- CoNi3GeSi3 (space group #6): PET-OMat-S (machine-learned potential) bulk modulus B 164 GPa
- Co2PI (space group #187), fixed Mn2PI cell: vdW-DF-cx magnetic moment 0.30 μ_B/atom
- gallium scandium aluminum nitride Ga3ScAl2N6 (space group #157): PET-OMat-S (machine-learned potential) minimum optical phonon frequency ω_min at the Γ point (imaginary modes negative) 167.6 cm^-1
- Ga4Al3As7 (space group Cm), -2.4% biaxial strain in the (100) plane: LDA maximum distance from As to its first-shell neighbors 2.436 Å, out-of-plane strain normal to (100) 1.464 %
- ordered PdSi0.5Ge0.5 (space group #4), -2% [010] uniaxial strain: PBEsol (remark: doubtful: it relaxed to a cell whose proportions differ from the given one's by over 8%) volume 14.9 Å3/atom
- palladium zinc phosphide PdZnP4 (space group #7), -2% [001] uniaxial strain: PBE mh* (harmonic average over directions) 0.571 m_e
- alpha-molybdenum diboride, -2% equibiaxial strain in (0001): BLYP density of electronic states g(E) within roughly 0.2 eV on either side of the Fermi level 0.565 states/eV per atom, average vF 5.762 10⁵ m/s, total energy per atom referenced to zero strain 13.33 meV atom⁻¹, mean in-plane stress (negative in compression) -11.63 GPa
- ordered Sn0.25Si1.25Ge0.5C (space group #156): PBEsol volume 14.2 Å3/atom
- ordered MgSe0.5Te0.5 (space group #160): AM05 volume 30.0 Å3/atom
- BaPbPI (space group #25): PBE lattice parameter along the a axis 4.392 Å, cell parameter along the b axis 5.250 Å, c 8.490 Å, calculated density 4.262 g/cm^3, mean nearest-neighbor separation 2.994 Å, shortest center-to-vertex distance in the P coordination polyhedron 2.752 Å
- HfTi2V2N5 (space group R3m), +1.6% biaxial strain in the (0001) plane: PBE lattice parameter along the a axis 3.072 Å, c 36.13 Å, calculated density 7.525 g/cm^3, mean nearest-neighbor separation 2.130 Å, shortest center-to-vertex distance in the V coordination polyhedron 2.077 Å, maximum distance from V to its first-shell neighbors 2.146 Å
- Hf3ZrS5Se3 (space group Cm), +0.5% biaxial strain in the (100) plane: r²SCAN+D3(BJ) electron effective mass m* 0.60 m_e
- rubidium silver oxide RbAgO (space group #139), fixed CsAgO cell: PBEsol electron effective mass m* 0.54 m_e
- FeCl2 (space group C2/m): rev-vdW-DF2 (remark: not the ground state) lattice parameter along the a axis 6.217 Å, cell parameter along the b axis 3.446 Å, c 6.142 Å, calculated density 3.398 g/cm^3, mean nearest-neighbor separation 2.450 Å, angle β between the conventional lattice vectors a and c 109.8 degrees [experiment: FeCl2 (hexagonal, R-3m): density = 3.16 g/cm³ (298 K)]
- NaSbTe2 (space group #123): PBE (remark: doubtful) density of electronic states g(E) within roughly 0.2 eV on either side of the Fermi level 0.293 states/eV per atom
- intermetallic Pd3Cu (space group #65), -1.6% equibiaxial strain in (001): PET-OMAD-S (machine-learned potential) total energy per atom referenced to zero strain 6.054 meV atom⁻¹, mean in-plane stress (negative in compression) -4.421 GPa
- CuAu-ordered Ga0.5Al0.5N (space group #115): HSEsol+SOC calculated smallest direct gap 3.883 eV
- SrGeO3 (strontium germanate) (space group #155): PW91 (remark: doubtful: it includes the strain energy of another functional's geometry) formation enthalpy -2.11 eV atom⁻¹
- intermetallic Sn2MgIn (space group #225): PBEsol (remark: doubtful) density of electronic states g(E) within roughly 0.2 eV on either side of the Fermi level 0.516 states/eV per atom, average vF 8.558 10⁵ m/s
- ordered In0.25Al0.75P0.5Sb0.5 (space group #160): PBE volume 26.7 Å3/atom
- L10 NiCu: WC+SOC (remark: doubtful: the average over energy may be far from the value at the Fermi level itself, and can even change the other way) density of electronic states g(E) within roughly 0.2 eV on either side of the Fermi level 1.404 states/eV per atom
- Hf2Zr3O10 (space group R-3m): SevenNet-l3i5+D3(BJ) (machine-learned potential) minimum optical phonon frequency ω_min at the Γ point (imaginary modes negative) 65.03 cm^-1
- hcp magnesium metal (space group #194), initially HCP: LDA calculated electronic band gap 0.00 eV [experiment: band gap = 0 eV (hex, a metal, no gap)]
- NaTe2O6 (space group #227): SevenNet-0 (machine-learned potential) formation enthalpy -1.10 eV atom⁻¹